We ran HSE06 on LuCu6O8 (lutetium copper oxide) (space group Fm-3m) and found that its ΔE_f is -0.95 eV/atom. We ran PET-OMat-S (machine-learned potential) on intermetallic NiAuIn4 (space group P4/mmm) and found that its ΔE_f is -0.19 eV/atom.